Calculated properties

When ordered Ga1.5Al0.5O3 in Cm, No. 8 (ε_biax = -3% in the (001) plane) is calculated with DFT-PBEsol, the energy relative to the unstrained cell is 19.11 meV/atom and the mean in-plane stress, positive in tension is -8.949 GPa. We ran DFT-PBE on Ti2V2Si3Ge in Pmm2, No. 25 (under uniaxial strain of +3% in the [001] direction) and found that its volume is 14.5 Å³/atom. When Y3CrC7 in Cmcm is calculated with DFT-PBE, the volume is 11.7 Å³/atom. We ran PET-OMat-S (machine-learned potential) on ordered Cd0.5Zn0.5S in R3m, No. 160 (strained +3.38% in shear between [11-20] and [1-100]) and found that its energy relative to the unstrained cell is 2.196 meV/atom and its shear stress is 0.893 GPa. We ran DFT (LDA) on ordered W0.25Mo0.75N in P3m1, No. 156 and found that its density of states within about 0.4 eV of the Fermi level is 0.386 states/eV per atom. We ran LAK on a two-dimensional crystal of Ga4TeSeS2 (remark: doubtful) and found that its ionization energy is 6.02 eV. We ran PET-OMat-S (machine-learned potential) on ordered NiGe0.5Si0.5 in Pm, No. 6 (remark: without LO-TO splitting) and found that its top optical phonon is 391 cm-1. When a two-dimensional crystal of MoS2 (uniaxial Δa/a0 = +1%, with a the shortest lattice vector) is calculated with RPBE, the electron affinity is 4.36 eV. When GaAlNP in Pmm2, No. 25 (under uniaxial strain of +1.5% in the [100] direction) is calculated with DFT-PBEsol (remark: doubtful), the density of states within about 0.2 eV of the Fermi level is 0.036 states/eV per atom. When Ce2CdHgO6 in R32, No. 155 (ε_biax = +2.4% in the (11-20) plane) is calculated with DFT-PBEsol, the lattice constant a is 5.901 Å, the lattice constant c is 15.72 Å, the density is 7.436 g/cm³, the mean distance to the nearest neighbour is 2.180 Å, the shortest distance from O to its first shell of neighbours is 2.147 Å and the longest distance from O to its first shell of neighbours is 2.284 Å. When Mg6S2Se3Te in P3m1, No. 156 is calculated with DFT-PBE (remark: doubtful: it includes the strain energy of another functional's geometry), the energy of formation is -1.21 eV/atom. We ran DFT-PBE on NbFeSb in F-43m, No. 216 (remark: doubtful) and found that its energy of formation is -0.36 eV/atom. We ran PET-MAD-S 1.6 (machine-learned potential) on ordered Sn2.5Ge0.5C2 in R3m, No. 160 and found that its shear modulus (Hill average) is 53.99 GPa, its Young's modulus (Hill average) is 138.5 GPa, its elastic constant C11 is 187.7 GPa, its elastic constant C12 is 63.91 GPa, its elastic constant C13 is 59.38 GPa and its elastic constant C33 is 215.2 GPa. We ran CHGNet 0.3.0 (machine-learned potential) on half-Heusler MgNiBi in F-43m, No. 216 (at a pressure of 1 GPa) and found that its lowest optical phonon at the zone centre (negative if imaginary) is 91.42 cm⁻¹. When ordered In0.5Ga0.5P in Cm, No. 8 (at a pressure of 0.5 GPa) is calculated with HSE06@PBE, the calculated band gap is 1.93 eV. Measurements on In0.5Ga0.5P (phase not stated) at ambient pressure find a band gap of 1.86 eV (lattice-matched to GaAs; varies with ordering). When CuCr2Se2O10 in C2/m, No. 12 is calculated with PBE+U, the largest spin moment on one atom is 2.740 μB. We ran DFT-PBE on GeScSbS4 in I-4m2, No. 119 and found that its energy of formation is -0.75 eV/atom. We ran revPBE+D3(BJ) on MgZnIn4O8 in F-43m, No. 216 and found that its calculated smallest direct gap is 1.511 eV. When ZnSe in P6_3/mmc, No. 194 is calculated with DFT-r2SCAN (remark: doubtful: it includes the strain energy of another functional's geometry), the energy of formation is -0.51 eV/atom. As measured, ZnSe (F-43m) has a formation enthalpy of -38 kcal/mol, or -0.824 eV/atom (298 K). When HgCd2Zn2S5 in R3m, No. 160 (ε_biax = +1% in the (0001) plane) is calculated with DFT-PBE, the strain normal to the (0001) plane is -0.729 %. When GeSi4C5 in R3m is calculated with DFT (LDA), the energy of formation is 0.50 eV/atom. When ZrVN2 in P-6m2, No. 187 is calculated with DFT-PBEsol, the density of states within about 0.2 eV of the Fermi level is 0.509 states/eV per atom and the mean Fermi velocity is 2.988 10⁵ m/s. We ran PBE+D3(BJ) on ordered MoS0.5Se1.5 in P3m1, No. 156 and found that its volume is 19.1 Å³/atom. We ran DFT-PBE on Cd5S4Se in R3m and found that its calculated band gap is 0.67 eV. We ran DFT-r2SCAN on Cs2Fe2Ta4O13 in C2/m, No. 12 and found that its largest spin moment on one atom is 3.640 μB. We ran MACE-MPA-0 (machine-learned potential) on Ti3Ta3Al2C4 in P3m1 (-1% biaxial strain in the (10-10) plane) and found that its energy relative to the unstrained cell is 3.467 meV/atom and its mean in-plane stress, positive in tension is -4.438 GPa. When TiMo3CN3 in P3m1, No. 156 (ε_biax = +1.6% in the (0001) plane) is calculated with DFT-r2SCAN, the volume is 10.3 Å³/atom. We ran DFT-PBE on Hf2PtNiGe2 in P-4m2 (+2% biaxial strain in the (001) plane, other dimensions held) and found that its energy relative to the unstrained cell is 13.58 meV/atom and its mean in-plane stress, positive in tension is 5.814 GPa. We ran MACE-MPA-0 (machine-learned potential) on Na2Li2OTe in R3m (remark: without LO-TO splitting) and found that its top optical phonon is 457 cm-1. When Eu2AgGe3 in Fddd is calculated with PBE+U, the calculated gap between filled and empty bands at the mesh's k-points, which can be wider than the band gap (0 if under 0.1 eV) is 0.00 eV. When Si8CGe7 in C2, No. 5 (+1.5% biaxial strain in (001), no Poisson relaxation) is calculated with AM05, the mean electron mass is 0.28 m_e. We ran DFT (LDA) on GeBi3SbS7 in P3m1, No. 156 (remark: without LO-TO splitting) and found that its top optical phonon is 275 cm-1.